Simulation summary

orthorhombic Sn₃CSi₁₂ in Fmm2 by PET-MAD-S 1.6 (machine-learned potential) (remark: doubtful: the cell and its end members may not have kept one structure) => formation energy referenced to the P-4m2 phases of CSi₃ and SnSi₃ 46.27 meV per atom